DFT-PBEsol run on Al substituted on the Co site at the CoSi2 (fluorite) Σ9 (221)[1-10] symmetric tilt boundary, 0.79 solute atoms/nm² (remark: not checked against measurements) finished: E_seg at the most stable site vs. the same site type in bulk CoSi2 (negative if bound) = -0.87 eV